{"formula": "rosiaite (O6PbSb2)", "case": "wavelength: 589", "xc": "HSE", "HSE06 refractive index at 589 nm": 1.99, "optical birefringence at a wavelength of 589 nm based on the HSE06 electronic structure": 0.000}